compound; symmetry; case; method; remark; result
L12 Al3Sc(111)/L12 Al3Sc(111) interface with 8.1 × 10¹⁴ Cl atoms/cm²; -; listed from the bottom up, close-packed rows parallel, the two leads twinned; r2SCAN; "an idealized interface; a lower structure may exist"; "minimum Cl–Al separation 2.34 Å; minimum Cl–Sc separation 2.45 Å"
CuAl2; I4/mcm; Cl trapped at a vacancy of Cu, Cl next to 4 Al and 2 Cu, one Al atom moved from its own site to a site of Cu; r2SCAN; -; "d_min(Cl-Al) 2.37 Å; d_min(Cl-Cu) 2.86 Å; d(Cl–V_Al) with the vacancy at the nearest ideal Al site 1.33 Å"